Hf-Ni-Cu-Al compound HfNiCuAl (F-43m, No. 216) by DFT-PBEsol → bulk modulus B0 162 GPa
ordered Ga2.5Al0.5N2As (P3m1, No. 156) by PET-MAD-S 1.6 (machine-learned potential) → bulk modulus B0 127 GPa
NiV2Te4 (nickel vanadium telluride) (C2/m, No. 12) by MACE-MPA-0 (machine-learned potential) → bulk modulus B0 56 GPa
Ta-Ni-Cu compound TaNi2Cu (P4/mmm, No. 123) by MACE-MPA-0 (machine-learned potential) (remark: doubtful: the cell is unstable against strain in DFT) → bulk modulus B0 185 GPa
ordered LiGaS1.5Se0.5 (C2, No. 5) by SevenNet-0 (machine-learned potential) → bulk modulus B0 36 GPa
CaSbAsO6 (P312) by PET-OMAD-S+D3(BJ) (machine-learned potential) → bulk modulus B0 117 GPa
ordered Mg0.5Zn0.5Hf (P4mm, No. 99) by MACE-MPA-0 (machine-learned potential) → bulk modulus B0 78 GPa
Ba-Cd compound BaCd5 (P6/mmm, No. 191) by PET-OMat-S (machine-learned potential) → bulk modulus B0 34 GPa